Simulation summary

formula; symmetry; system; theory; electron band mass [m0]
trigonal ordered Mg₀.₅Cd₀.₅Te; P3m1, trigonal; +1.5% equibiaxial strain in (0001); r²SCAN; 0.15
monoclinic Ga₅AlAs₆; Cm, monoclinic; [001] axis strained by +1.6%, remaining dimensions unchanged; GGA-PBEsol; 0.03